DFT results

DFT (LDA) predicts that the polar o-phase of HfO2 (Pca2_1) with Sn substituting 3.12% of the cations and 3.12% of the O sites left vacant without charge compensation (stress-free cell, one SQS of composition Hf31SnO62, uniform +P to -P reversal, polar ↔ spacer layers) (remark: not checked against measurements; another path to the same state is lower) has a switching barrier Eb of 133.0 meV per formula unit. DFT (LDA) predicts that Be-substituted polar orthorhombic ZrO2 with Be on 3.12% of cation sites and 1.56% of the O sites vacant to compensate it (stress-free cell, one SQS of composition Zr31BeO63, uniform +P to -P reversal, polar ↔ spacer layers) (remark: not checked against measurements) has a switching barrier Eb of 19.2 meV per formula unit, an end-point energy difference of the switching path (final minus initial) at fixed dopant arrangement of -6.7 meV per formula unit and a ferroelectric polarization Ps along c, half of the total reversal 2P_s of 48.8 μC/cm2. DFT-PBEsol gives wurtzite Al0.67Sc0.33N alloyed with Be at 8.33% of the metal sites and O at 8.33% of the non-metal sites (zero stress, single Al28Sc16Be4N44O4 SQS, lowest-energy unconstrained switching path found, 48 f.u. reversed) (remark: not checked against measurements) a switching barrier Eb of 43.2 meV per formula unit. DFT-PBEsol gives wurtzite GaN alloyed with Mg and Hf at 25% and 25% of the cation sites, respectively (zero stress, single Ga24Mg12Hf12N48 SQS, lowest-energy unconstrained switching path found, 48 f.u. reversed) (remark: not checked against measurements) a switching barrier Eb of 66.3 meV per formula unit. DFT-PBEsol gives polar orthorhombic ZrO2 (space group 29) with a cation-site Ti fraction of 3.12% (stress-free cell, one SQS of composition Zr31TiO64, uniform +P to -P reversal, polar ↔ spacer layers) (remark: not checked against measurements; another path to the same state is lower) a switching barrier Eb of 97.0 meV per formula unit. HSE06 on r2SCAN+rVV10 geometries predicts that polar orthorhombic (Pca21) ZrO2 with Mg on 3.12% of the cation sites and compensating vacancies on 1.56% of the O sites ((001) film at 0% biaxial strain, one quasi-random Zr31MgO63 cell, uniform polarization reversal with the polar and spacer layers swapping roles) (remark: not checked against measurements) has a switching barrier Eb of 37.7 meV per formula unit. DFT (LDA) gives Ca-substituted polar orthorhombic ZrO2 with Ca on 3.12% of cation sites and 1.56% of the O sites vacant to compensate it (biaxially strained (-1%) (001) film, single Zr31CaO63 SQS, coherent polarization reversal through the tetragonal structure) (remark: not checked against measurements) a switching barrier Eb of 28.1 meV per formula unit, an end-point energy difference of the switching path (final minus initial) at fixed dopant arrangement of 14.9 meV per formula unit and a ferroelectric polarization Ps along c, half of the total reversal 2P_s of 53.2 μC/cm2. r2SCAN+rVV10 predicts that AlN (wurtzite), Y content 16.7% of cation sites ((0001) film biaxially strained by +1%, one Al40Y8N48 SQS, P reversal in 48 f.u., lowest path found, path unconstrained) (remark: not checked against measurements) has a switching barrier Eb of 61.7 meV per formula unit. DFT (LDA) predicts that GaN (wurtzite), In content 33.3% of cation sites ((0001) film biaxially strained by +1%, one Ga32In16N48 SQS, P reversal in 48 f.u., lowest path found, path unconstrained) (remark: not checked against measurements) has a switching barrier Eb of 104.7 meV per formula unit. DFT-PBEsol gives polar orthorhombic Hf0.5Zr0.5O2 (Pca2₁) with N on 3.12% of anion sites, charge-compensated by vacancies on 1.56% of O sites (0 GPa, one Hf16Zr16O61N2 quasirandom supercell, spatially uniform +P to −P switching, tetragonal pathway) (remark: not checked against measurements) a switching barrier Eb of 47.9 meV per formula unit, an end-point energy difference of the switching path (final minus initial) at fixed dopant arrangement of 11.2 meV per formula unit and a ferroelectric polarization Ps along c, half of the total reversal 2P_s of 50.1 μC/cm2. DFT-r2SCAN predicts that Al0.75Sc0.25N (wurtzite), Y content 12.5% of cation sites (unstressed, one Al30Sc12Y6N48 SQS, uniform polarity inversion across the flat-layer hexagonal state) (remark: not checked against measurements) has a switching barrier Eb of 125.5 meV per formula unit and an end-point energy difference of the switching path (final minus initial) at fixed dopant arrangement of 9.0 meV per formula unit. r2SCAN+rVV10 predicts that polar orthorhombic (Pca21) ZrO2 with La on 6.25% of the cation sites and compensating vacancies on 1.56% of the O sites, with the dopants filling adjacent cation planes in turn, normal to the polar phase's b axis (stress-free, Zr30La2O63 cell, uniform polarization reversal through the tetragonal structure) (remark: not checked against measurements) has a switching barrier Eb of 41.9 meV per formula unit, an end-point energy difference of the switching path (final minus initial) at fixed dopant arrangement of 24.4 meV per formula unit and a ferroelectric polarization Ps along c, half of the total reversal 2P_s of 47.3 μC/cm2.